Simulation summary

1. diamond cubic Si (Fd-3m, #227), defect pair of a Si vacancy and interstitial O, total spin moment of 1 μB in the +1 charge state and 0 μB in the 0 charge state: DD-r2SCAN (remark: a lower electronic state was found; such values missed their lab check) ħω_eff, charge state q = +1, along the +1/0 configuration coordinate 16 meV, E_rel (q = 0, from the q = +1 geometry) 0.30 eV, SHR in charge state 0, from the geometry of charge state +1 25, ħω_eff, charge state q = 0, along the +1/0 configuration coordinate 12 meV, emission linewidth at 0 K for electron capture by the +1 charge state 0.10 eV
2. aminated monoclinic HfO2(001), with 3.8 bridging NH2 and 3.8 bridging OH per nm², after adsorbing 3.8 HF per nm², 1.05 nm² cell: r2SCAN+rVV10 (remark: a rebuilt layer, which a real surface needn't reach; from a provisional projection; the starting surface has a lower form) mean ICOHP of the intact back bonds to N, O before the modification (surface Hf bonded to 1 F of the added atoms) -4.70 eV, mean ICOHP of the intact back bonds to N, O after the modification (surface Hf bonded to 1 F of the added atoms) -4.59 eV
3. stepped 4H-SiC(000-1) surface with bilayer steps, H-terminated except at the reaction site, reaction SiH3CH3(g) → SiH2CH3* + H* (dissociative adsorption; SiH2CH3 goes to the C atom and H to the Si atom) at an atom of a step's edge and a top atom bonded to it (bare Si and bare C), surface supercell of 2.62 nm²: RPBE//r2SCAN+rVV10 (remark: r2SCAN+rVV10 missed its lab check on barriers) activation energy with respect to the adsorbed reactant 0.18 eV, transition state energy with respect to the isolated reactants 0.38 eV, backward reaction barrier 2.63 eV, ΔE‡_overall, largest rise from any state to a subsequent one 0.38 eV
4. the gas-phase dissociative electron attachment e⁻ + TiCl3(OtBu) → TiCl3 + OtBu⁻: r2SCAN-D4//ωB97X-D3(BJ) (remark: not checked against measurements) Eth (thermochemical, 0 K) 2.65 eV
5. Au diffusion along the Σ5 (210)[001] symmetric tilt grain boundary in fcc Cu: RPBE (remark: the same calculation in r2SCAN missed its lab check) Ea along [001], with any defect formation energy included 1.06 eV, Ea along [1-20], with any defect formation energy included 1.06 eV, activation energy difference relative to bulk diffusion, along the easiest direction -0.51 eV, activation energy of the triple product sδD_gb minus that of bulk diffusion (easiest direction) -0.97 eV
6. tetragonal (P42/nmc) ZrO2 with Gd on 6.25% of the cation sites and compensating vacancies on 1.56% of the O sites, clamped to the polar phase's (001) plane at +2% biaxial strain, in its own lowest orientation, one quasi-random Zr30Gd2O63 cell: r²SCAN (remark: the same calculation in r2SCAN+rVV10 missed its lab check; the tetragonal cell is distorted, and is tetragonal only on average) ΔE relative to the polar Pca2_1 film -1.9 meV per formula unit
7. polar o-phase (Pca21) Hf₀.₅Zr₀.₅O₂ (001) film with 6 layers of metal ions and vacuum on both sides, H₂O coverage of 2 per 26 Å² on each side, polar axis along [001], Hf and Zr on alternating planes, faces identified by the as-cut polarization: r2SCAN+rVV10 (remark: not checked against measurements; the film left that phase as it relaxed, and what it became depends on the search) ECoN in cation layer 1 (numbered from the positive face of the polarization) 6.7, ECoN in cation layer 2 (numbered from the positive face of the polarization) 6.7, ECoN in cation layer 3 (numbered from the positive face of the polarization) 6.8, ECoN in cation layer 4 (numbered from the positive face of the polarization) 6.8, ECoN in cation layer 5 (numbered from the positive face of the polarization) 6.7, ECoN in cation layer 6 (numbered from the positive face of the polarization) 6.7
8. Ge–Si oxidation by Br₂(aq) in SiGe modeled as the Ge(SiH₃)(OH)₂-SiH₃ cluster, extra explicit H2O: 3, etchant: 1 mol/L, mechanism: one-step oxidation: r2SCAN-D4/SMD//B3LYP-D4 (remark: this method missed its lab check; the change with temperature is unreliable; ωB97M-V's barriers for Ge and SiGe are far above those from measured etch rates) log10 of the pseudo-first-order Eyring rate constant per bond in s⁻¹ at 80 °C and 1 mol/L etchant 4.3
9. Mo₂N (I4₁/amd, #141), Co diffusion via vacancies, on the Mo sublattice, in a pair with one Mo vacancy: PBEsol on r2SCAN geometries Co magnetic moment at the saddle point 0.26 μ_B
10. a-SiO₂ slab with 4.1 surface OH per nm², MoCl5 adsorbed on a full inhibitor layer of butanoic acid (bound by nPrCOOH + OH* → C4H7O2* + H2O; 3.4 per nm²), supercell area of 1.45 nm²: transition-state theory on r2SCAN+rVV10 (remark: not checked against measurements; one patch of a glass that a learned potential made; the slab has a lower form; with estimated vibrations) molecular desorption activation energy from the local Arrhenius slope at 400 °C 1.21 eV, log₁₀ of the Arrhenius prefactor for desorption of the intact molecule, in s⁻¹, at 400 °C 17.6, log10(k_des/s⁻¹) for molecular desorption at 250 °C 5.9, log10(k_des/s⁻¹) for molecular desorption at 400 °C 8.5, log10(k_des/s⁻¹) for molecular desorption at 550 °C 10.1
11. pseudomorphic Re/V(110): r2SCAN+rVV10 lower principal misfit strain (positive if stretched) (against its own hcp (0001)) -11.7 %, higher principal misfit strain (positive if stretched) (against its own hcp (0001)) 8.1 %, ε∥ relative to bcc (110) at the same atomic volume (+ tensile, − compressive) -3.4 %
12. an isolated pair of neutral Cs and Re atoms, lowest electronic state found, positive if the Re end is positive: scalar-relativistic r2SCAN dipole moment μ at an interatomic distance of 0.9 Å -5.35 D, dipole moment μ at an interatomic distance of 1 Å -4.07 D, dipole moment μ at an interatomic distance of 1.1 Å -2.61 D, dipole moment μ at an interatomic distance of 1.2 Å -1.59 D, dipole moment μ at an interatomic distance of 1.3 Å -0.78 D, dipole moment μ at an interatomic distance of 1.4 Å -0.75 D
13. reaction in which OH⁻ cleaves the B–F bond of [B(OH)F₂-F]⁻ dissolved in water, explicit solvation by 3 extra waters, 1 molar etchant, dissociative channel: ωB97M-V/C-PCM//B3LYP-D4 (remark: this method missed its lab check; continuum solvation is poor at so high a charge) ΔG‡(25 °C, largest rise from reactants or any earlier minimum) 88.0 kJ/mol, log10 of the pseudo-first-order Eyring rate constant per bond in s⁻¹ at 25 °C and 1 mol/L etchant -2.6
14. surface reaction cyclo[CH(SiCl)CHCHCHCH]* → cyclo[CH(Si)CHCHCHCH]* + Cl* over the Si-terminated (10-12) plane of TaSi₂: RPBE//rev-vdW-DF2 (remark: not checked against measurements) reaction energy with each species adsorbed separately -0.51 eV
15. dissociation of adsorbed CH into C* and H* on Ir(111): RPBE//rev-vdW-DF2 (remark: not checked against measurements) reaction energy with each species adsorbed separately 0.54 eV
16. wurtzite AlN with Ca on 8.33% of the cation sites and Zr on 8.33% of the cation sites, stress-free, one quasi-random Al40Ca4Zr4N48 cell, uniform polarization reversal through the layered hexagonal structure: r2SCAN+rVV10 average anion displacement relative to the cations 1.138 Å, effective charge of an anion over its travel -3.00 e
17. the reaction Mo(CH2CHCHCH)* → Mo* + CH2CHCHCH* on Mo(110): optB88-vdW//rev-vdW-DF2 (remark: this method puts whole depositions too far uphill) reaction energy with each species adsorbed separately -0.08 eV
18. a 2-atom Pt cluster on Ti(0001), lowest form found, unreacted with the surface: GGA-PBEsol (remark: the same calculation in r2SCAN+rVV10 missed its lab check; includes a change of the slab's own moment; the program warned about an electronic state; the slab's magnetism may be an artefact) island binding energy per atom with respect to well-separated adatoms (> 0 if bound) -0.07 eV, ΔE for detaching one adatom to infinite separation on the surface -0.14 eV, energy per atom relative to the bulk metal -1.42 eV, mean adsorption energy per atom relative to free atoms (positive = exothermic) 7.84 eV
19. reaction SiH(NCO)(g) → SiH(g) + NCO(g): r2SCAN-D4//ωB97X-D3(BJ) (remark: not checked against measurements) dissociation energy at 0 K 4.60 eV
20. amorphous In-Ga-Zn oxide (In:Ga:Zn = 1:1:2), In atom (bonded to 6 O at 2.10 to 2.31 Å), defect-free, quenched sample 6: HSE06 on r2SCAN geometries (remark: such values missed their lab check, which had only other elements; a learned potential made the glass) indium-115 quadrupolar coupling C_Q 332 MHz
21. homogeneous gas-phase protolytic reaction between Rh(CH₂CHCH₂)₃ and HCl producing Rh(CH₂CHCH₂)₂Cl and CH₃CHCH₂: ωB97X-D3(BJ) S(products) − S(reactants) at 298 K and 1 bar 57.3 J/(mol K), reaction zero-point energy change ΔE_ZPE 6.7 kJ/mol
22. wurtzite AlN (P63mc), interstitial H next to interstitial H, charge -1, spin 1/2, about C3v symmetry, nucleus: Al with 4 N at 1.87 to 1.90 Å, 3.67 Å from the atom with the most spin, mean of 3 alike: PBEsol on HSE06 geometries (remark: this charge is never the stable one) quadrupole coupling constant CQ(²⁷Al) -1.31 MHz, spin density integrated over the atom's Voronoi cell 0.003 electrons
23. oxygen vacancy in 10:1:1 amorphous In-Ga-Zn oxide (In:Ga:Zn cation ratio), mean of 4 O sites, each with 2 In + 1 Ga nearest neighbours: HSE06 (remark: a learned potential made the glass; not checked against measurements; the RPA puts such levels lower in energy; leaves out sites that trap nothing; some of its traps are shallow in r2SCAN, and may ionise in a larger cell) (2+/0) charge transition level below the CBM -0.72 eV, EC − ε(+2/0) after any downhill hop in each charge state -0.91 eV, ε(+2/0) referenced downward from E_CBM, both charge states constrained to one site -0.24 eV
24. gas-phase reaction SeCl(NMe2) → SeCl + NMe2: PBE0-D3(BJ) reactant Se-N distance to the leaving group 1.777 Å, total bond order to the leaving ligand (Wiberg-Mayer analysis) 1.09, relaxed force constant of the breaking bond 354 N/m, total Bader charge of the departing ligand in the reactant complex -0.27 e, vertical bond dissociation energy, electronic energy only 259 kJ/mol